Calculated properties

Formula & Space group & System & Functional & Residual electrical resistivity [μΩ·cm] & Residual resistivity per unit defect concentration [μΩ cm per % of sites] \\
\hline
Al & #225 & nickel atoms randomly occupying aluminum lattice sites, c = 12.0/100 per lattice site, no phonons, direction-averaged & r2SCAN + Kubo-Greenwood on PBEsol geometries & 21.8 & 1.8 \\
TiSi2 & Fddd & randomly placed Al atoms on Si sites, 11.9 per 100 lattice sites, or 18% of the Si sites, atoms at rest, averaged over directions & LDA + Kubo-Greenwood on PBEsol geometries & 29.9 & 2.5 \\